Computed values

| compound | symmetry | case | theory | remark | result |
|---|---|---|---|---|---|
| CoFe | P-6m2 | (11-20) surface, 8.6 Å film | LDA | doubtful: it includes the strain energy of another functional's geometry | surface energy 4.0 J/m² |
| Ga2NP | P3m1 | neutral Ga vacancy (next to 1 N), 36-atom cell | LDA | - | density of states within about 0.4 eV of the Fermi level 0.127 states/eV per atom |
| BiSb₃Se₂Te₄ | Cm, #8 | free-standing 2D crystal, 1-layer | PBE0@PBE | - | electron affinity 3.8 eV |
| Na3Sn | - | (100) film, about 10 Å thick, with La for the outermost Na | PBEsol | - | mean distance to the nearest neighbour 3.205 Å; height between the outermost atoms 10.52 Å; distance from a replaced site to the nearest atom of the rest of the film 3.134 Å |